Simulation summary

When wurtzite-structure AlN with 16.7% of its cation sites occupied by B ((0001) film at -1% biaxial strain, one quasi-random Al40B8N48 cell) is calculated with DFT (r2SCAN) (remark: not checked against measurements), the static dielectric constant perpendicular to c at fixed strain is 8.37 and the ε<sub>∥</sub>(0) for E ∥ c at fixed strain is 10.40. We ran B2GP-PLYP-D3(BJ)//ωB97X-D3(BJ) on gaseous Si(SiMe3)F3 (name: trifluoro(trimethylsilyl)silane) (remark: not checked against measurements; the ion is at best metastable) and found that its first VDE of the corresponding monoanion is 0.98 eV. We ran DD-PBE0 on HSE06 geometries on the arsenic-arsenic pair (As<sub>Si</sub>–As<sub>Si</sub>) in α-quartz O<sub>2</sub>Si in P3<sub>2</sub>21 (charge +1, spin 1/2, about C1 symmetry, nucleus: O with 1 Si at 1.64 Å and 1 As at 1.71 Å, 1.71 Å from the atom with the most spin) (remark: this charge is never the stable one) and found that its ¹⁷O hyperfine coupling (A<sub>xx</sub> + A<sub>yy</sub> + A<sub>zz</sub>)/3 is -34.0 MHz, its ¹⁷O dipolar hyperfine coupling T (A∥ = a<sub>iso</sub> + 2T) is -6.62 MHz, its ¹⁷O C<sub>Q</sub> is -8.49 MHz and its net unpaired spin inside the atomic Voronoi polyhedron is 0.031 electrons. We ran LAK with a full core hole on r2SCAN geometries on an O atom (neighbours Zn at 1.87 Å (which has 3 O), Zn at 1.95 Å (4 O), Ga at 2.04 Å (3 O); 2.96 Å from the defect) at an O vacancy (charge 0; the missing O was bonded to 1 In and 2 Ga; nearest metals Ga at 1.5 Å, In at 1.9 Å, Ga at 2.7 Å, Zn at 3.2 Å and Zn at 3.3 Å) in low-density amorphous InGaZnO<sub>4</sub> (4.75 g/cm³) (1 eV broadening, energy scale calibrated to ZnO's measured peak) (remark: such values missed their lab check; a learned potential made the glass) and found that its photon energy at which the O K-edge absorption cross section first reaches 0.25 Mb is 531.50 eV, its absorption-weighted mean photon energy ⟨E⟩ at the O K edge from 528 to 548 eV is 538.37 eV, its O K-edge XAS peak position (1st of 3 peaks) is 532.8 eV, its energy of the 2nd of 3 peaks in the O K-edge XANES is 536.5 eV and its energy of the 3rd of 3 peaks in the O K-edge XAS spectrum is 538.9 eV. When the reaction 1/2 N2(g) → N(surface) on initially bare NiAl(110), after adsorbing 17.3 N per nm² (0.92 nm² cell) is calculated with RPBE//r2SCAN+rVV10 (remark: r2SCAN+rVV10 missed its lab check; a rebuilt layer, which a real surface needn't reach), the average ΔE of reaction over the coverage range from zero to the present coverage is 0.07 eV and the coverage-averaged reaction energy, 13.0 nm⁻² → this coverage is 0.38 eV. When an ordered monolayer of the alkyne C6H10 (Si-H* + R-C≡CH → Si-CH=CHR*, R = butyl) on 2×1 reconstruction of Si(100) with one H at each end of every dimer (3.38 molecules per nm², 2 per cell) is calculated with r2SCAN+rVV10 on rev-vdW-DF2 geometries (remark: not checked against measurements), the reaction energy per molecule relative to the uncoated surface and gas-phase molecules (negative = favorable) is -2.39 eV. When the asymmetric 44.4° grain boundary (1 -11 5)/(-1 -1 1) (Σ21) in fluorite PtAl2 is calculated with PBEsol+SOC + Landauer transport (remark: the same calculation in r2SCAN missed its lab check on pure metals' clean boundaries), the Sharvin-corrected specific resistance is 1.07 fΩ m², the electron reflection coefficient R (mean), (1 -11 5) side incidence is 47.7 %, the electron reflection coefficient R (mean), (-1 -1 1) side incidence is 49.0 % and the G/A (Landauer) is 0.4535 ×10¹⁵ S/m². We ran PBEsol ΔSCF on r2SCAN+rVV10 geometries on a surface Al atom (bonded to 6 Ru and Al, and to F of the adsorbate; 0.2 Å above the adsorbate-free surface's top heavy atom; one of 2 alike) beside intact adsorbed WF6 on bare RuAl(110) surface (coverage 1.00 per nm²) (remark: its lab check passed, but had no case like this; partly dissociated, with a bond stretched by over 18%; at best metastable, as a reacted form is lower) and found that its ΔBE(Al 2p3/2) vs. the substrate peak is 0.77 eV. When the reaction Ru(acac)2(CO)2 → Ru(acac)(CO)2* + acac* (Ru(acac)2(CO)2 = bis(acetylacetonato)dicarbonylruthenium) on Cu<sub>2</sub>O(100) with a bridging OH density of 5.6 nm⁻², as a model of the native oxide on Cu (1.43 nm² cell) is calculated with rev-vdW-DF2//r2SCAN+rVV10 (remark: r2SCAN+rVV10 missed its lab check on barriers; a lower path may exist), the energy barrier with respect to the adsorbed state is 1.23 eV and the saddle-point energy relative to the isolated reactants is 0.38 eV. When the reaction Zr(CH3COO)* + CH3COOH(g) → Zr(CH3COO)2* + H* (on O) at a top Zr atom (originally bonded to 6 O) on clean m-ZrO<sub>2</sub>(-111) (1.33 nm² cell) is calculated with rev-vdW-DF2//r2SCAN+rVV10 (remark: not checked against measurements; a state may be metastable), the energy of reaction for ligand uptake is -1.74 eV. We ran DFT (r2SCAN) on a titanium dopant on a magnesium site (Ti<sub>Mg</sub>) in MgO (in its lowest form at each charge) (remark: not checked against measurements) and found that its (2+/+) thermodynamic transition level above the valence band edge is 2.60 eV, its pressure coefficient of the (+2/+1) charge transition level with respect to the valence band edge is -6 meV/GPa and its pressure dependence of the (+2/+1) level depth below E<sub>C</sub>, d(E<sub>C</sub> − E<sub>T</sub>)/dP is 68 meV/GPa. We ran ωB97M-V//r2SCAN+rVV10 with a CCSD(T) cluster correction on the reaction N-H* + GaEt3 → N-GaEt2* + C2H6 (first ligand exchange) on β-Si<sub>3</sub>N<sub>4</sub>(0001) with mixed NH<sub>2</sub> (6.0 per nm²) and NH (6.0 per nm²) termination (1.50 nm² cell) (remark: not checked against measurements) and found that its E<sub>ads</sub> of the unreacted molecule (negative = bound) is -1.27 eV, its ΔE<sub>rxn</sub> from the separated reactants to the separated products is -0.99 eV, its pre-desorption reaction energy, from separated reactants to adsorbed products is -1.31 eV and its desorption energy of the volatile product is 0.31 eV.